First-principles data

Within r2SCAN, CaPtAl₁₁ (C2/m, #12) is found to have a mean atoms-in-molecules (AIM) charge on Ca of 1.34 e, a mean atoms-in-molecules (AIM) charge on Pt of -4.03 e and a mean atoms-in-molecules (AIM) charge on Al of 0.24 e. Pu₂TcIn (P4/mmm, #123) was studied in r2SCAN, where its mean atoms-in-molecules (AIM) charge on Pu equals 0.70 e, its mean atoms-in-molecules (AIM) charge on Tc equals -0.87 e and its mean atoms-in-molecules (AIM) charge on In equals -0.54 e. Within r2SCAN, BeZnSn₂As₄ (I-42m, #121) is found to have a mean atoms-in-molecules (AIM) charge on Be of 1.57 e, a mean atoms-in-molecules (AIM) charge on Zn of 0.58 e, a mean atoms-in-molecules (AIM) charge on Sn of 0.82 e and a mean atoms-in-molecules (AIM) charge on As of -0.95 e. Within r2SCAN+rVV10, Fr2Cu2HfSe4 (C222) is found to have a mean atoms-in-molecules (AIM) charge on Fr of 0.79 e, a mean atoms-in-molecules (AIM) charge on Cu of 0.32 e, a mean atoms-in-molecules (AIM) charge on Hf of 1.87 e and a mean atoms-in-molecules (AIM) charge on Se of -1.02 e.